Compound; Symmetry; Functional; Result
monoclinic Th(C2O4)2·2H2O; No. 15; r²SCAN+rVV10; "Th 6d orbital occupancy per atom 1.4; Th 6d-band center vs. VBM (occupied states) -4.44 eV; Th 5f orbital occupancy per atom 0.5; Th 5f-band center vs. VBM (occupied states) -2.77 eV; H 1s orbital occupancy per atom 0.4; H 1s-band center vs. VBM (occupied states) -6.82 eV"
Na2Pd3O4; Immm; r²SCAN; "Pd 4d orbital occupancy per atom 8.6; Pd 4d-band center vs. VBM (occupied states) -3.04 eV; O 2p orbital occupancy per atom 5.0; O 2p-band center vs. VBM (occupied states) -4.76 eV"
orthorhombic Ag5 Y1 Zn2; No. 71; r²SCAN; "Y 4d orbital occupancy per atom 2.3; mean energy of the filled yttrium 4d states measured from the Fermi level -1.88 eV; Ag 4d orbital occupancy per atom 9.9; mean energy of the filled silver 4d states measured from the Fermi level -4.97 eV; Zn 3d orbital occupancy per atom 10; mean energy of the filled zinc 3d states measured from the Fermi level -7.62 eV"
hexagonal Al1 Ga1 Mg2 Zr2; No. 187; r²SCAN; "Al 3p orbital occupancy per atom 2.9; mean energy of the filled aluminum 3p states measured from the Fermi level -2.21 eV"